DFT results

Compound	System	Method	Remark	Segregation energy from the film's middle (negative if favorable) [eV per Sm]
isolated slab with 6 metal-atom layers built from bulk ferroelectric Pca21 Hf0.5Zr0.5O2 in the (001) orientation	polar axis c, Hf and Zr in alternating planes, 1×2 cell, with 2 OH⁻ on the positive face and 2 H⁺ on the negative face, doped with 2 Sm for Hf and 1 O vacancy per 53 Å² cell, dopants in the outermost cation layer at the positive face	PBEsol on r2SCAN+rVV10 geometries	the same calculation in r2SCAN+rVV10 missed its lab check; includes a lasting rearrangement of the host; the doped film is only metastable with the dopants in the middle; includes a rearrangement of a face with the dopants in the middle	-0.350